DFT results

DFT-r2SCAN gives Ba2IrN6 (Fm-3m) (remark: doubtful) a mean distance from the N site to its first shell of neighbours of 1.936 Å.